| formula | symmetry | case | functional | remark | result |
|---|---|---|---|---|---|
| InAl2Se3 | C2/m | - | rev-vdW-DF2 | - | electron effective mass 0.26 m_e |
| Ta5CN4 | P-6m2 | W substituting for Ta (site 3 of 3), 5% W | r²SCAN | - | density of states within about 0.4 eV of the Fermi level 0.211 states/eV per atom |
| LaSbO4 | I41/a | - | HSE06 | - | volume 14.3 Å³/atom |
| Li2NiO2 | - | (0001) surface slab, about 10 Å thick, with Ag for the outermost Li | AM05 | - | computed band gap 0.00 eV |
| HfZr2TaSe8 | C2/m | neutral Se vacancy defect (v(Se)) (site 1 of 4), 24-atom cell | BEEF-vdW | - | density of states within about 0.4 eV of the Fermi level 0.353 states/eV per atom |
| K4AgCl5 | I4 | (100) surface plane, 14.3 Å film | sX-LDA | doubtful: it includes the strain energy of another functional's geometry | surface energy 0.24 J/m2 |
| ScAu3O6 | P-1 | Pb atom occupying an Au lattice site (Pb(Au)) (site 2 of 3), 16.7% Pb | r²SCAN | - | lattice constant a 4.407 Å; lattice constant b 5.851 Å; lattice constant c 5.844 Å; mean distance from the doped site to its 4 nearest neighbours 2.215 Å; change in volume per atom 3.381 % |
| Bi2OS2 | P4/nmm | C atom occupying a S lattice site (C(S)) (4-fold site), 25% C | optB88-vdW | doubtful: the moment doesn't fit the electron count, so bands are partly filled on this k-mesh | net spin moment of the cell 1.387 μB; largest spin moment on one atom 0.522 μB |
| La2PdCu3 | Fmmm | neutral antisite Pd on the La sublattice (Pd(La)) (next to 8 Cu and 4 Pd), 36-atom cell, from the pure elements | PBEsol | doubtful | formation energy 2.05 eV |
| Ti2TaMo2 | R-3m | (0001) surface plane, 13.9 Å film | PBEsol | - | density of states within about 0.2 eV of the Fermi level 1.198 states/eV per atom |
| CeAl | Cmcm | (110) surface, 8.6 Å film | BEEF-vdW | - | work function 3.18 eV |
| Ge6Si5C | Pm | neutral antisite Si on the Ge sublattice (Si(Ge)) (site 5 of 6), 72-atom cell, from the pure elements | LDA | doubtful: it includes the strain energy of another functional's geometry | formation energy -0.06 eV |
| Zr2Au2In | P42/mnm | - | HSE06 | - | formation energy -0.59 eV/atom |
| Zr2Al3 | Fdd2 | Sn atom occupying an Al lattice site (Sn(Al)) (10-fold site), 1 in 18 | optB86b-vdW | - | density of states within about 0.4 eV of the Fermi level 0.546 states/eV per atom |
| Pt3Cu2Al3 | P4mm | neutral Pt-on-Al antisite (next to 6 Al, 4 Cu and 2 Pt), 32-atom cell | BEEF-vdW | - | density of states within about 0.4 eV of the Fermi level 0.373 states/eV per atom |
| CaPdAs2 | Cmcm | (001) surface plane, 4.6 Å film | HSE03 | - | work function 4.30 eV |